Within optB88-vdW//rev-vdW-DF2, σ-Ta2Al (P42/mnm) (remark: not checked against measurements) is found to have a harmonic free energy of formation at 200 °C of -0.208 eV/atom, a harmonic free energy of formation at 300 °C of -0.203 eV/atom and a harmonic free energy of formation at 400 °C of -0.198 eV/atom.
Within r2SCAN+rVV10//rev-vdW-DF2, rhombohedral boron carbide (R-3m, No. 166) (remark: not checked against measurements) is found to have a harmonic free energy of formation at 200 °C of -0.051 eV/atom, a harmonic free energy of formation at 300 °C of -0.051 eV/atom and a harmonic free energy of formation at 400 °C of -0.051 eV/atom.
Within optB88-vdW//rev-vdW-DF2, tetragonal tungsten disilicide (remark: not checked against measurements) is found to have a harmonic free energy of formation at 200 °C of -0.172 eV/atom, a harmonic free energy of formation at 300 °C of -0.171 eV/atom and a harmonic free energy of formation at 400 °C of -0.169 eV/atom.
Within RPBE//rev-vdW-DF2, θ-copper dialuminide (I4/mcm, No. 140) (remark: not checked against measurements) is found to have a harmonic free energy of formation at 200 °C of -0.153 eV/atom, a harmonic free energy of formation at 300 °C of -0.153 eV/atom and a harmonic free energy of formation at 400 °C of -0.153 eV/atom.
Nb3B4 (Immm) was studied in optB88-vdW//rev-vdW-DF2 (remark: not checked against measurements), where its harmonic free energy of formation at 200 °C equals -0.732 eV/atom, its harmonic free energy of formation at 300 °C equals -0.728 eV/atom and its harmonic free energy of formation at 400 °C equals -0.724 eV/atom.
Within RPBE//rev-vdW-DF2, ditantalum silicide (I4/mcm, No. 140) (remark: not checked against measurements) is found to have a harmonic free energy of formation at 200 °C of -0.529 eV/atom, a harmonic free energy of formation at 300 °C of -0.524 eV/atom and a harmonic free energy of formation at 400 °C of -0.520 eV/atom.
Within optB88-vdW//rev-vdW-DF2, Al$_{9}$Ir$_{2}$ (P2$_{1}$/c, No. 14) (remark: not checked against measurements) is found to have a harmonic free energy of formation at 200 °C of -0.542 eV/atom, a harmonic free energy of formation at 300 °C of -0.540 eV/atom and a harmonic free energy of formation at 400 °C of -0.537 eV/atom.
α-vanadium(V) oxide (Pmmn, No. 59) was studied in RPBE//rev-vdW-DF2 (remark: not checked against measurements; has imaginary modes), where its harmonic free energy of formation at 200 °C (from solid V and O2 gas at 1 bar) equals -1.828 eV/atom, its harmonic free energy of formation at 300 °C (from solid V and O2 gas at 1 bar) equals -1.764 eV/atom and its harmonic free energy of formation at 400 °C (from solid V and O2 gas at 1 bar) equals -1.701 eV/atom.